Simulation summary

Within r2SCAN, the Pd-Tl compound PdTl (#194) is found to have a formation energy per atom of -0.21 eV/atom. the Ti-V-Cu compound TiVCu (#129) was studied in r2SCAN, where its formation energy per atom equals -0.10 eV/atom. barium strontium zirconium oxide (BaSrZr2O6) (#107) was studied in r2SCAN, where its formation energy per atom equals -3.57 eV/atom. Be2SnSiP4 (I-4) was studied in r2SCAN+rVV10, where its formation energy per atom equals -0.36 eV/atom.